DFT results

PBE+D3(BJ) predicts that the (001) surface of GeSiO4 in P21/c (4.7 Å film) (remark: doubtful: it includes the strain energy of another functional's geometry) has a surface energy of 1.21 J/m2.
PET-OMAD-S (machine-learned potential) predicts that a trigonal GeSi₂C₂Sn(112̄0) slab in P3m1 (d_slab = 7.0 Å) has a surface energy of 1.07 J/m2.
PW91 gives the (100) surface of Na5Cl3I2 in C2/m (12.3 Å film) a surface energy of 0.27 J/m2.
PET-MAD-S 1.6+D3(BJ) (machine-learned potential) predicts that a (110) slab of InP (indium phosphide) (d_slab = 8.4 Å) has a surface energy of 0.84 J/m2. In the lab, it shows a surface energy of 0.86 J/m² (single crystal, (110) face, indentation bend fracture).
DFT-PBEsol gives a tetragonal MnFe(110) slab in P4/mmm (d_slab = 6.9 Å) (remark: doubtful) a surface energy of 3.82 J/m2.
DFT-PBEsol predicts that a B2 cesium hydride(110) slab (d_slab = 5.4 Å) (remark: doubtful: it includes the strain energy of another functional's geometry) has a surface energy of 0.17 J/m2.
DFT-PBEsol predicts that a (0001) slab of gray antimony (Sb) (d_slab = 3.7 Å) has a surface energy of 0.26 J/m2.
r2SCAN+rVV10 gives the (11-20) surface of VWCN in R3m (4.5 Å film) (remark: doubtful: it includes the strain energy of another functional's geometry) a surface energy of 2.88 J/m2.
RPBE predicts that the (110) surface of B2 AlRu in Pm-3m (8.5 Å film) (remark: doubtful: it includes the strain energy of another functional's geometry) has a surface energy of 2.08 J/m2.
PET-OMat-S (machine-learned potential) predicts that an orthorhombic dicobalt phosphide(001) slab (d_slab = 13.1 Å) has a surface energy of 1.82 J/m2.
DFT-r2SCAN predicts that the (100) surface of RhCo in Pmmn (9.1 Å film) (remark: doubtful: it includes the strain energy of another functional's geometry) has a surface energy of 2.30 J/m2.
DFT (LDA) gives a NaCl-type hafnium carbide(001) slab (d_slab = 18.4 Å) (remark: doubtful: it includes the strain energy of another functional's geometry) a surface energy of 2.11 J/m2. Experimentally, HfC (phase not stated) has a mean surface energy of 1.825 J/m² (1773 K, multiphase equilibrium).
DFT-PBEsol predicts that an orthorhombic PdAuSn₈(010) slab in C222 (d_slab = 11.6 Å) has a surface energy of 0.45 J/m2.
PW91 predicts that a (100) slab of monoclinic Sc₂O₃ (scandium oxide) in C2/m (d_slab = 22.6 Å) (remark: doubtful: it includes the strain energy of another functional's geometry) has a surface energy of 0.95 J/m2.
AM05 predicts that a (100) slab of orthorhombic HfZrO₄ (HZO) in Cmmm (d_slab = 6.8 Å) (remark: doubtful: it includes the strain energy of another functional's geometry) has a surface energy of 0.81 J/m2.
DFT-PBE gives a (101̄1) slab of trigonal TiO₂ (titanium dioxide) in P3₁21 (d_slab = 7.8 Å) a surface energy of 0.32 J/m2. In experiments on TiO2 (rutile, P42/mnm), the mean surface energy is 2.2 J/m² (anhydrous surface).